DFT results

a Si dangling bond (backed by two C and one N) with added OH near the interface of nitrided SiO2 on 4H-SiC(11-20), 0.7 Å into the 4H-SiC from interface 2
functional: r2SCAN
remark: one site in one model; the site was built around H, so may be tight; a lower structure may be missing; its depth differs with its charge; not checked against measurements
binding energy (positive if bound) relative to a free OH radical (charge 0 before and after): 5.50 eV
binding energy (positive if bound) relative to a free OH radical (Fermi level at the VBM of 4H-SiC): 4.57 eV
binding energy (positive if bound) relative to a free OH radical (Fermi level at mid-gap of 4H-SiC): 5.50 eV
binding energy (positive if bound) relative to a free OH radical (Fermi level at the CBM of 4H-SiC): 5.27 eV